GaN, vacancy-O pair (V(N)–O(N)), at the energy minimum of the migration path by PBEsol (remark: the pair may not be bound; a rival form or path lies close; not checked against measurements) → lowest principal value of the elastic dipole (positive if it expands the crystal) (charge +2, Fermi level at the valence band top) -3.6 eV, middle principal value of the elastic dipole (positive if it expands the crystal) (charge +2, Fermi level at the valence band top) 1.9 eV, highest principal value of the elastic dipole (positive if it expands the crystal) (charge +2, Fermi level at the valence band top) 2.7 eV
monoclinic HfO2 (P21/c), Ca on Hf's site, in its lowest form at each charge by r2SCAN (remark: a doubtful state; not checked against measurements) → lowest principal value of the elastic dipole (positive if it expands the crystal) (charge 0) 0.0 eV, middle principal value of the elastic dipole (positive if it expands the crystal) (charge 0) 9.5 eV, highest principal value of the elastic dipole (positive if it expands the crystal) (charge 0) 17.5 eV
rhombohedral LaAlO3 (R-3c), vacancy-vacancy pair (V(O)–V(O)), lowest formation energy configuration for each q by r2SCAN (remark: rough, as the host's stress is far from linear; a doubtful electronic state; not checked against measurements) → lowest principal value of the elastic dipole (positive if it expands the crystal) (charge +2, Fermi level at the valence band top) -3.6 eV, middle principal value of the elastic dipole (positive if it expands the crystal) (charge +2, Fermi level at the valence band top) 0.7 eV, highest principal value of the elastic dipole (positive if it expands the crystal) (charge +2, Fermi level at the valence band top) 2.3 eV
4H-SiC (P6_3mc), S substituting for Si (S(Si)), lowest formation energy configuration for each q by HSE06 (remark: the same atoms are lower as another defect; not checked against measurements) → lowest principal value of the elastic dipole (positive if it expands the crystal) (charge +1, Fermi level at the valence band top) -5.6 eV, middle principal value of the elastic dipole (positive if it expands the crystal) (charge +1, Fermi level at the valence band top) 0.3 eV, highest principal value of the elastic dipole (positive if it expands the crystal) (charge +1, Fermi level at the valence band top) 12.2 eV
Si, vacancy-Sn pair (V(Si)–Sn(Si)), at the energy minimum of the migration path by PBEsol (remark: the same calculation in r2SCAN missed its lab check) → lowest principal value of the elastic dipole (positive if it expands the crystal) (charge -1, Fermi level at the valence band top) -19.5 eV, middle principal value of the elastic dipole (positive if it expands the crystal) (charge -1, Fermi level at the valence band top) -4.0 eV, highest principal value of the elastic dipole (positive if it expands the crystal) (charge -1, Fermi level at the valence band top) 0.9 eV
InGaZnO4 (P2/m), Au at an interstitial site (Au(i)), ordered cation arrangement, most stable configuration along its hopping path by PBEsol (remark: depends on the cell's size; a rival form or path lies close; not checked against measurements) → lowest principal value of the elastic dipole (positive if it expands the crystal) (charge +1, Fermi level at the valence band top) 19.1 eV, middle principal value of the elastic dipole (positive if it expands the crystal) (charge +1, Fermi level at the valence band top) 26.8 eV, highest principal value of the elastic dipole (positive if it expands the crystal) (charge +1, Fermi level at the valence band top) 33.6 eV
rutile GeO2 (P42/mnm), Mo on Ge's site, in its lowest form at each charge by r2SCAN (remark: not checked against measurements) → lowest principal value of the elastic dipole (positive if it expands the crystal) (charge +2, Fermi level at the valence band top) 5.1 eV, middle principal value of the elastic dipole (positive if it expands the crystal) (charge +2, Fermi level at the valence band top) 11.6 eV, highest principal value of the elastic dipole (positive if it expands the crystal) (charge +2, Fermi level at the valence band top) 15.1 eV
β-Si3N4 (P63/m), interstitial H, in its lowest form at each charge by HSE06 (remark: not checked against measurements) → lowest principal value of the elastic dipole (positive if it expands the crystal) (charge -1, Fermi level at the valence band top) 3.0 eV, middle principal value of the elastic dipole (positive if it expands the crystal) (charge -1, Fermi level at the valence band top) 4.7 eV, highest principal value of the elastic dipole (positive if it expands the crystal) (charge -1, Fermi level at the valence band top) 12.2 eV
monoclinic ZrO2, H-vacancy pair (H(i)–V(O)), lowest formation energy configuration for each q by r2SCAN (remark: the supercell may bias an open shell's anisotropy; not checked against measurements) → lowest principal value of the elastic dipole (positive if it expands the crystal) (charge -2, Fermi level at the valence band top) -3.8 eV, middle principal value of the elastic dipole (positive if it expands the crystal) (charge -2, Fermi level at the valence band top) 1.9 eV, highest principal value of the elastic dipole (positive if it expands the crystal) (charge -2, Fermi level at the valence band top) 11.4 eV
α-Al2O3 (R-3c), S at an interstitial site (S(i)), at the energy minimum of the migration path by r2SCAN (remark: a rival form or path lies close; not checked against measurements) → lowest principal value of the elastic dipole (positive if it expands the crystal) (charge +2, Fermi level at the valence band top) 26.3 eV, middle principal value of the elastic dipole (positive if it expands the crystal) (charge +2, Fermi level at the valence band top) 26.3 eV, highest principal value of the elastic dipole (positive if it expands the crystal) (charge +2, Fermi level at the valence band top) 44.6 eV
CuAu-type InGaAs2, H-vacancy pair (H(i)–V(Ga)), chemically ordered alloy, most stable configuration at every charge state by DD-r2SCAN (remark: not checked against measurements) → lowest principal value of the elastic dipole (positive if it expands the crystal) (charge -1, Fermi level at the valence band top) -4.2 eV, middle principal value of the elastic dipole (positive if it expands the crystal) (charge -1, Fermi level at the valence band top) -0.6 eV, highest principal value of the elastic dipole (positive if it expands the crystal) (charge -1, Fermi level at the valence band top) -0.5 eV
AlN, H-Mg pair (H(i)–Mg(Al)), lowest formation energy configuration for each q by HSE06 (remark: the pair may not be bound; not checked against measurements) → lowest principal value of the elastic dipole (positive if it expands the crystal) (charge -2, Fermi level at the valence band top) 1.8 eV, middle principal value of the elastic dipole (positive if it expands the crystal) (charge -2, Fermi level at the valence band top) 18.5 eV, highest principal value of the elastic dipole (positive if it expands the crystal) (charge -2, Fermi level at the valence band top) 19.2 eV
α-quartz SiO2, Pd substituting for Si (Pd(Si)), lowest formation energy configuration for each q by r2SCAN (remark: the spin is unsure; the supercell may bias an open shell's anisotropy; not checked against measurements) → lowest principal value of the elastic dipole (positive if it expands the crystal) (charge 0) -4.6 eV, middle principal value of the elastic dipole (positive if it expands the crystal) (charge 0) 2.8 eV, highest principal value of the elastic dipole (positive if it expands the crystal) (charge 0) 7.0 eV
monoclinic Ga2O3, vacancy-Mg pair (V(Ga)–Mg(Ga)), at the energy minimum of the migration path by HSE06 (remark: the pair may not be bound; a rival form or path lies close; not checked against measurements) → lowest principal value of the elastic dipole (positive if it expands the crystal) (charge -4, Fermi level at the valence band top) 0.4 eV, middle principal value of the elastic dipole (positive if it expands the crystal) (charge -4, Fermi level at the valence band top) 12.0 eV, highest principal value of the elastic dipole (positive if it expands the crystal) (charge -4, Fermi level at the valence band top) 14.2 eV